Calculated properties

Crystal & System & Method & Remark & Result & lab value \\
\hline
Ir (iridium) & diffusion of the Ag_Ir-V_Ir complex, path: the lowest for long-range travel & RPBE & the same calculation in PBEsol missed its lab check & activation volume for migration (positive when the barrier increases with pressure) 3.6 Å³; minimum ∂Em/∂ε_biax over orientations, (111) plane, tensile strain positive -152 meV/%; biaxial strain sensitivity of the activation energy for migration, (111) plane, tension positive, signed maximum over orientations -70 meV/%; (∂Em/∂ε)_min over orientations, uniaxial stress along [100], tension positive -178 meV/%; maximum strain derivative of the migration barrier over orientations, uniaxial stress along [100] (tensile strain positive) 55 meV/% & - \\
GaN (gallium nitride) & Si_N, net spin 1 μB at charge +2 and 2 μB at charge +1, in a metastable form at charge +1 & DD-r²SCAN & it has rearranged away from the named sites; one charge is never the lowest (negative U); the same atoms are lower as another defect & double donor level (2+/+) above Ev 2.55 eV; double donor level (2+/+) below Ec 1.14 eV & GaN (P63mc): defect level below the conduction band 29 meV (for Si, donor, from zero-field 1s-2p transition energy taken as 3/4 of binding energy, magneto-optical 1s-2p+ absorption) \\
the aqueous cleavage of the Al-O bond of Al(OH)2(H2O)-OAl(OH)2(H2O) (a cluster model of Al2O3) by acid hydrolysis with H3O⁺ & 3 further explicit waters, etchant at 1 mol/L, hydrolysis & ωB97M-V/C-PCM//B3LYP-D4 & this method missed its lab check; includes the metal's uptake of water; the metal may hold too few waters; forms with a further bridge, which can be much lower, were left out & free energy of the pre-reaction complex with respect to the isolated reactants at 25 °C -64.6 kJ mol⁻¹; ΔG‡ (Al–O cleavage, 25 °C, vs. separated reactants) 5.6 kJ mol⁻¹; Gibbs free energy of the product complex relative to the separated reactants at 25 °C -1.6 kJ mol⁻¹ & - \\
gaseous SiCl3⁺ & singlet, cation of: silicon trichloride & ωB97X-D3(BJ) & - & harmonic frequency 1 of 6 (lowest to highest) 187 cm-1; harmonic frequency 2 of 6 (lowest to highest) 187 cm-1; harmonic frequency 3 of 6 (lowest to highest) 248 cm-1; harmonic frequency 4 of 6 (lowest to highest) 477 cm-1; harmonic frequency 5 of 6 (lowest to highest) 774 cm-1; harmonic frequency 6 of 6 (lowest to highest) 774 cm-1 & - \\
epitaxial Zn strained to the in-plane lattice of Ag(100) & 2 monolayers & r²SCAN+rVV10 & - & vacuum level relative to the Fermi level 4.03 eV; minimum interatomic distance between the first monolayer and substrate Ag 2.73 Å; net Bader charge per atom of the first layer 0.11 e; surface-layer spin moment per atom, magnitude, from Hirshfeld analysis 0.00 Bohr magnetons & - \\
clean (0001) surface of cobalt & MoO2Cl2 adsorbed on a full inhibitor layer of ethanol (bound by EtOH → C2H5O* + ½ H2; 5.4 per nm²), 1.47 nm² cell, gas at 10 Pa & transition-state theory on optB88-vdW//r²SCAN+rVV10 & not checked against measurements; it binds more strongly between the inhibitors; rates may be too high at low temperature; the adsorbed precursor is ionized, so this holds only at about one per cell; with estimated vibrations & log10(θ) at adsorption-desorption equilibrium for the intact molecule, 400 °C, reactions ignored -6.9 & - \\
single Ni atom on Se-deficient freestanding monolayer 1T-HfSe2, one Se atom removed from the top surface & where it lands from above & r²SCAN+rVV10 & - & QTAIM charge of Ni -0.70 e; Hirshfeld spin population of Ni, N↑ − N↓ 0.00 Bohr magnetons; M_tot 0 Bohr magnetons; nearest-neighbor Ni–Hf distance 2.56 Å & - \\
bare (0001) surface of α-Al2O3 & Hf atom (in HfI3; bonded to 3 I, and to 3 O of the surface) of reacted HfI4 (split into HfI3 (on Al and O) and I (on Al)), coverage 0.73 per nm² & r²SCAN on r²SCAN+rVV10 geometries & other products may be lower & Bader atomic charge q(Hf) in the electronic ground state 2.37 e & - \\